Formula	Space group	System	Functional	Remark	Result
GaIn3O6	Ia-3	Co(Ga) center	r²SCAN with HSE06 band edges	-	E_CBM - E(0/−) 0.15 eV
Au2Ba3	P-3m1	-	r²SCAN	-	electric field gradient Vzz at Au -0.97 ×10²¹ V/m²; quadrupole asymmetry parameter for gold 0.00; unsigned quadrupole coupling constant (QCC) of Au 12.9 MHz; highest-frequency Au NQR line 6.43 MHz
BaPdAuAl2	P4/nmm	-	r²SCAN	-	electric field gradient Vzz at Au -1.13 ×10²¹ V/m²; quadrupole asymmetry parameter for gold 0.00; unsigned quadrupole coupling constant (QCC) of Au 14.9 MHz; highest-frequency Au NQR line 7.45 MHz
Sc5ZrC4	C2/m	-	r²SCAN	-	average volume per atom 15.7 Å3/atom
Sc2AuN	Cmcm	197Au Mössbauer spectrum	r²SCAN	-	Au quadrupole splitting 2.23 mm/s; electric field gradient Vzz at Au 20.7 ×10²¹ V/m²; quadrupole asymmetry parameter for gold 0.29
Aem2 Ta3S2(010) on Cmc21 Si2N2O(100)	-	-	r²SCAN+rVV10	this method failed a lab check: work of separation	work of separation per unit area 0.70 J/m2
La3Mg3IrPd2	P-62m	193Ir Mössbauer spectrum	r²SCAN	-	Ir quadrupole splitting 0.57 mm/s; electric field gradient Vzz at Ir 3.69 ×10²¹ V/m²; quadrupole asymmetry parameter for iridium 0.00
Pnma LaAsTe(100) on F-43m SiGe(110)	-	-	r²SCAN+rVV10 with HSE06 band edges	this method missed its lab check	valence band offset Ev(film) − Ev(substrate) 0.05 eV
CdI2-type vanadium diiodide	-	-	r²SCAN+SOC	-	magnetic anisotropy constant K 0.019 MJ/m³; magnetic anisotropy energy (MAE) 0.012 meV per magnetic atom
GaLa3Rh	C2/m	-	r²SCAN	-	electric field gradient Vzz at Rh 3.88 ×10²¹ V/m²; quadrupole asymmetry parameter for rhodium 0.91; electric field gradient Vzz at Ga 6.25 ×10²¹ V/m²; quadrupole asymmetry parameter for gallium 0.30; unsigned quadrupole coupling constant (QCC) of Ga 25.8 MHz; highest-frequency Ga NQR line 13.1 MHz
Ca2Ni4IrSb3	P-4m2	193Ir Mössbauer spectrum	r²SCAN	-	Ir quadrupole splitting 0.41 mm/s; electric field gradient Vzz at Ir 2.68 ×10²¹ V/m²; quadrupole asymmetry parameter for iridium 0.00
zinc sulfide (ZnS)	P3m1	mobile holes (h⁺)	r²SCAN+SOC	-	thermoelectric power (TEP) at room temperature with doping of 1e+18 per cubic centimetre 559 uV/K; thermoelectric power (TEP) at room temperature with doping of 1e+19 per cubic centimetre 364 uV/K; thermoelectric power (TEP) at room temperature with doping of 1e+20 per cubic centimetre 188 uV/K; thermoelectric power (TEP) at room temperature with doping of 1e+21 per cubic centimetre 63 uV/K
BaSrAu4	P6/mmm	197Au Mössbauer spectrum	r²SCAN	-	Au quadrupole splitting 2.76 mm/s; electric field gradient Vzz at Au 26.1 ×10²¹ V/m²; quadrupole asymmetry parameter for gold 0.00
F2Mg2O3Se	Pnma	O(F) center, growth conditions giving the lowest defect formation energy	r²SCAN with HSE06 band edges	-	energy of defect formation with the Fermi level at the gap centre 0.76 eV
MoO6Sr2V	Cmme	-	r²SCAN+U shifted to the HSE06 gap	-	589 nm absorption coefficient due to k-conserving transitions 23 per μm
Cl6CuRbRu	C2	-	r²SCAN+rVV10 shifted to the HSE06 gap	-	589 nm refractive index 0.99
CdGeO5Pt	C2/c	Li(Cd) center, Δμ from equilibrium with the host's decomposition products	r²SCAN with HSE06 band edges	further charges may be stable	defect formation energy ΔHD,q (q = 0, EF = EV) 0.70 eV; defect formation energy ΔHD,q (q = -1, EF = EV) 1.29 eV
amorphous InGaZnO4	-	Nb on Ga's site	HSE06	this method failed its lab check; a learned potential made the glass; only 2 of 6 sites gave a value	std. dev. of the +2/0 charge transition level (above VBM, over sites) 0.07 eV
Ti3Fe3Ge2Si	P-62m	-	r²SCAN+SOC	-	magnetic anisotropy constant K 0.11 MJ/m³; magnetic anisotropy energy (MAE) 0.029 meV per magnetic atom
zinc-blende GeSi	F-43m	Ta on Ge's site	DD-RSH-CAM	-	zero-phonon transition energy for hole capture by the q = -1 defect 0.52 eV; lattice relaxation energy for hole capture by the -1 charge state 0.12 eV; average phonon energy for hole capture in charge state -1 35 meV; emission peak energy for radiative hole capture in charge state -1 0.40 eV; spectral width of the emission at room temperature (h⁺ capture, initial q = -1) 0.19 eV
Hf3SiO8	I-42m	Mn on Hf's site, site 4d at 0 0.5 0.25, in the growth that favours it most	r²SCAN with HSE06 band edges	-	defect formation energy ΔHD,q (q = +3, EF = EV) -0.39 eV; defect formation energy ΔHD,q (q = +2, EF = EV) -0.39 eV; defect formation energy ΔHD,q (q = +1, EF = EV) 0.15 eV; defect formation energy ΔHD,q (q = 0, EF = EV) 1.00 eV; defect formation energy ΔHD,q (q = -1, EF = EV) 3.34 eV; defect formation energy ΔHD,q (q = -2, EF = EV) 6.65 eV
AcCrO6U	P-31c	-	r²SCAN+SOC	-	magnetic anisotropy constant K -0.027 MJ/m³; magnetic anisotropy energy (MAE) -0.023 meV per magnetic atom
C6H4Ag2N2O5	P21/c	Cl on O's site, site 4e at 0.18 0.52 0.25, in equilibrium with the phases into which the crystal would decompose	r²SCAN+rVV10 with HSE06 band edges	further charges may be stable	energy of defect formation with the Fermi level at the gap centre 1.09 eV
In3Sr5	I4/mcm	-	r²SCAN	-	ε2 at 0.5 eV excluding the intraband (Drude) term 50; ε2 at 0.75 eV excluding the intraband (Drude) term 27; ε2 at 1 eV excluding the intraband (Drude) term 14; ε2 at 1.25 eV excluding the intraband (Drude) term 16; ε2 at 1.5 eV excluding the intraband (Drude) term 18; ε2 at 2 eV excluding the intraband (Drude) term 17